Simulation summary

When the (01-12) surface of Fe5Si in P-3m1 (ending in Fe5Si over Fe5Si) is calculated with r2SCAN, the average surface stress (f_xx + f_yy)/2 (positive in tension) is 2.1 N/m.